Simulation summary

ZnAu₂(CN)₈·8H₂O (#2); r2SCAN+rVV10; zz component of the Zn electric-field-gradient tensor in its principal axis system: 1.82 ×10²¹ V/m²; asymmetry parameter η of the Zn EFG tensor: 0.89; magnitude of e²qQ/h at the Zn site: 5.37 MHz; highest-frequency Zn NQR line: 1.44 MHz
Ca₃AgGa₃Ge₂ (calcium silver gallium germanide) (#189); DFT-r2SCAN; zz component of the Ga electric-field-gradient tensor in its principal axis system: -4.98 ×10²¹ V/m²; asymmetry parameter η of the Ga EFG tensor: 0.03; magnitude of e²qQ/h at the Ga site: 20.6 MHz; highest-frequency Ga NQR line: 10.3 MHz; zz component of the Ge electric-field-gradient tensor in its principal axis system: -15.1 ×10²¹ V/m²; asymmetry parameter η of the Ge EFG tensor: 0.00
Mg-Ga-Bi compound Mg₆Ga₅Bi (#65); DFT-r2SCAN; zz component of the Bi electric-field-gradient tensor in its principal axis system: -22.1 ×10²¹ V/m²; asymmetry parameter η of the Bi EFG tensor: 0.69; magnitude of e²qQ/h at the Bi site: 225 MHz; highest-frequency Bi NQR line: 36.1 MHz
KBrO₄ (#62); DFT-r2SCAN; zz component of the K electric-field-gradient tensor in its principal axis system: -0.94 ×10²¹ V/m²; asymmetry parameter η of the K EFG tensor: 0.37; magnitude of e²qQ/h at the K site: 1.37 MHz; highest-frequency K NQR line: 0.700 MHz; zz component of the Br electric-field-gradient tensor in its principal axis system: 0.95 ×10²¹ V/m²; asymmetry parameter η of the Br EFG tensor: 0.32
WCr₃B₂ (tungsten chromium boride) (#42); DFT-r2SCAN; zz component of the W electric-field-gradient tensor in its principal axis system: -6.15 ×10²¹ V/m²; asymmetry parameter η of the W EFG tensor: 0.98; zz component of the B electric-field-gradient tensor in its principal axis system: 1.17 ×10²¹ V/m²; asymmetry parameter η of the B EFG tensor: 0.29; magnitude of e²qQ/h at the B site: 1.14 MHz; highest-frequency B NQR line: 0.580 MHz
Tl₂MnCrF₆ (thallium manganese chromium fluoride) (#139); r2SCAN+U; zz component of the Tl electric-field-gradient tensor in its principal axis system: 3.49 ×10²¹ V/m²; asymmetry parameter η of the Tl EFG tensor: 0.00; zz component of the Mn electric-field-gradient tensor in its principal axis system: -3.26 ×10²¹ V/m²; asymmetry parameter η of the Mn EFG tensor: 0.00; magnitude of e²qQ/h at the Mn site: 26.0 MHz; highest-frequency Mn NQR line: 7.81 MHz
Ir₂PtB₂ (iridium platinum boride) (#139); DFT-r2SCAN; zz component of the B electric-field-gradient tensor in its principal axis system: -1.28 ×10²¹ V/m²; asymmetry parameter η of the B EFG tensor: 0.00; magnitude of e²qQ/h at the B site: 1.26 MHz; highest-frequency B NQR line: 0.629 MHz
Sr-Pt-Al compound SrPt₃Al₉ (#155); DFT-r2SCAN; zz component of the Sr electric-field-gradient tensor in its principal axis system: -0.86 ×10²¹ V/m²; asymmetry parameter η of the Sr EFG tensor: 0.00; magnitude of e²qQ/h at the Sr site: 6.33 MHz; highest-frequency Sr NQR line: 1.05 MHz
La₃ZnGe (lanthanum zinc germanide) (#2); DFT-r2SCAN; zz component of the Zn electric-field-gradient tensor in its principal axis system: -3.90 ×10²¹ V/m²; asymmetry parameter η of the Zn EFG tensor: 0.43; magnitude of e²qQ/h at the Zn site: 11.5 MHz; highest-frequency Zn NQR line: 3.33 MHz; zz component of the Ge electric-field-gradient tensor in its principal axis system: -2.93 ×10²¹ V/m²; asymmetry parameter η of the Ge EFG tensor: 0.26
KNpPuBr6 (P-31c); r2SCAN+U; zz component of the K electric-field-gradient tensor in its principal axis system: 0.119 ×10²¹ V/m²; asymmetry parameter η of the K EFG tensor: 0.00; magnitude of e²qQ/h at the K site: 0.174 MHz; highest-frequency K NQR line: 0.087 MHz; zz component of the Br electric-field-gradient tensor in its principal axis system: -7.56 ×10²¹ V/m²; asymmetry parameter η of the Br EFG tensor: 0.33
Ba₂MnS₃ (barium manganese sulfide) (#62); r2SCAN+rVV10; zz component of the Mn electric-field-gradient tensor in its principal axis system: 1.44 ×10²¹ V/m²; asymmetry parameter η of the Mn EFG tensor: 0.84; magnitude of e²qQ/h at the Mn site: 11.5 MHz; highest-frequency Mn NQR line: 3.12 MHz
BeP₂ (beryllium phosphide) (#92); DFT-r2SCAN; zz component of the Be electric-field-gradient tensor in its principal axis system: 0.109 ×10²¹ V/m²; asymmetry parameter η of the Be EFG tensor: 0.83; magnitude of e²qQ/h at the Be site: 0.140 MHz; highest-frequency Be NQR line: 0.077 MHz
Ba₂Pd₆InAs (barium palladium indium arsenide) (#166); DFT-r2SCAN; zz component of the Ba electric-field-gradient tensor in its principal axis system: -2.65 ×10²¹ V/m²; asymmetry parameter η of the Ba EFG tensor: 0.00; magnitude of e²qQ/h at the Ba site: 15.1 MHz; highest-frequency Ba NQR line: 7.56 MHz; zz component of the In electric-field-gradient tensor in its principal axis system: -28.4 ×10²¹ V/m²; asymmetry parameter η of the In EFG tensor: 0.00
Ba2Ag2Sn (C2/c); DFT-r2SCAN; zz component of the Sn electric-field-gradient tensor in its principal axis system: 7.65 ×10²¹ V/m²; asymmetry parameter η of the Sn EFG tensor: 0.03
FeCuZn (Pbcm); DFT-r2SCAN; zz component of the Fe electric-field-gradient tensor in its principal axis system: 2.69 ×10²¹ V/m²; asymmetry parameter η of the Fe EFG tensor: 0.02; zz component of the Cu electric-field-gradient tensor in its principal axis system: -0.32 ×10²¹ V/m²; asymmetry parameter η of the Cu EFG tensor: 0.47; magnitude of e²qQ/h at the Cu site: 1.69 MHz; highest-frequency Cu NQR line: 0.878 MHz
Ag-Au-Al compound Ag₂Au₅Al₂ (#12); DFT-r2SCAN; zz component of the Ag electric-field-gradient tensor in its principal axis system: 2.75 ×10²¹ V/m²; asymmetry parameter η of the Ag EFG tensor: 0.58; zz component of the Al electric-field-gradient tensor in its principal axis system: 1.79 ×10²¹ V/m²; asymmetry parameter η of the Al EFG tensor: 0.54; magnitude of e²qQ/h at the Al site: 6.36 MHz; highest-frequency Al NQR line: 1.81 MHz